First-principles data

HSE06, on the structure from r2SCAN, of the electrons alone, at long wavelengths run on cubic perovskite RbHgF3 finished: n_HSE06 = 1.586, birefringence at the HSE06 level = 0.000